Computed values

## LiBiS₂ [R-3m, #166]
r²SCAN shifted to the HSE06 gap results
calculated onset energy in excess of the band gap Eg: 0.45 eV
photon energy hν at the 10 per micron onset of direct absorption: 2.99 eV
direct optical absorption coefficient α at λ = 589 nm: 0.33 per μm
ideal PCE at 0.5 μm absorber thickness (direct transitions only): 13.8 %

## CaNi₆As₄ [P-6m2, #187]
r²SCAN results
ρλ along the worst axis: 17.1 ×10⁻¹⁶ Ω m²

## TaCuAl₂ [P4/mmm, #123]
r²SCAN results
minimum copper–aluminum bond distance d_min: 2.73 Å
minimum tantalum–aluminum bond distance d_min: 2.73 Å

## CsK2MgBr5 [Immm]
r²SCAN+rVV10 results
energy above the convex hull: 28 meV atom⁻¹
atomisation energy per atom: 3.23 eV atom⁻¹
density ρ: 3.43 g/cc

## BaAg4In6 [P-6m2]
r²SCAN results
ħω_p: 4.48 eV
vF,rms: 7.41 ×10⁵ m/s
ρ0 × λ: 20.1 ×10⁻¹⁶ Ω m²
lowest Drude plasma frequency: 4.11 eV
maximum Drude plasma frequency: 5.14 eV
resistivity–mean free path product along the best axis: 16.5 ×10⁻¹⁶ Ω m²

## Mg₈Pd₂Si [C2/m, #12]
r²SCAN results
G: 26.2 GPa
Young's modulus: 68.2 GPa
ν: 0.30
density ρ: 3.43 g/cc
B: 54.9 GPa
universal anisotropic index: 1.0

## Nb₂MoIn [P4/mmm, #123]
r²SCAN results
average volume per atom: 18.2 A^3/atom

## RbGd₂F₇ [Cmmm, #65]
r²SCAN results
B0: 54 GPa

## K₂NiF₆ [Fm-3m, #225]
GW (G₀W₀@r²SCAN) results
calculated electronic band gap: 5.85 eV

## CoNiPd₂ [P4/mmm, #123]
r²SCAN results
Co 3d PDOS at EF (states/eV/Co atom): 1.19
Ni 3d PDOS at EF (states/eV/Ni atom): 2.07
Pd 4d PDOS at EF (states/eV/Pd atom): 0.54

## TiZnSb [P4/nmm, #129]
r²SCAN results
principal EFG component Vzz at the Ti site: 2.12 ×10²¹ V/m²
asymmetry parameter of the electric field gradient at Ti: 0.00
magnitude of e²qQ/h at the Ti site: 12.7 MHz
Ti NQR frequency ν_NQR (highest line): 2.71 MHz
principal EFG component Vzz at the Zn site: -3.77 ×10²¹ V/m²
asymmetry parameter of the electric field gradient at Zn: 0.00

## Fr₂LiYbCl₆ [Fm-3m, #225]
r²SCAN+rVV10 results
electron DOS mass mde: 5.9 m0
conduction-band effective DOS at 300 K: 3.6e+20 per cm³
hole effective mass: 2.4 m0
density-of-states mass md* for holes: 4.1 m0
effective density of states in the valence band at 300 K: 2.1e+20 per cm³
energy separation to the next valence band of the same spin: 0.00 eV